Computed values

| Compound | System | Functional | Remark | E_TS relative to the separated reactants [eV] | Reaction barrier from the adsorbed state [eV] | Increase in TS energy caused by the inhibitor, relative to the uninhibited surface, each at its best site [eV] | Reaction energy before product desorption, relative to the separated reactants [eV] |
|---|---|---|---|---|---|---|---|
| bare Ru(0001) | reaction Ru(tmm)(CO)3 → C7H5O3Ru* + H* (by C-H scission; Ru(tmm)(CO)3 = tricarbonyl(trimethylenemethane)ruthenium) at a full inhibitor layer of methanesulfonic acid (bound by MeSO3H → CH3SO3* + ½ H2; 5.7 per nm²), less one molecule per cell,, 1.57 nm² cell | r2SCAN+rVV10 | not checked against measurements; the inhibitors move aside, over an unknown barrier | 1.82 | 2.48 | 5.46 | 1.54 |